DFT (r2SCAN) run on Pd4Cu5 (space group Immm) finished: theoretical band gap = 0.0 eV
r2SCANh run on ordered ScInTe1.75Se0.25 (space group R3m) finished: theoretical band gap = 0.2 eV